Computed values

At the r2SCAN+rVV10//rev-vdW-DF2 level, the reaction RhH(PF3)4* → RhH(PF3)3* + PF3* on Rh(111) precovered with 7.6 H per nm² (1.57 nm² cell) (remark: the same calculation in rev-vdW-DF2 missed its lab check on clean surfaces' barriers; the slab's lower magnetic state isn't used) shows a forward barrier E_a,fwd, referenced to the adsorbed reactant of 0.01 eV and an E_a,app (from the gas-phase reactant) of -2.50 eV.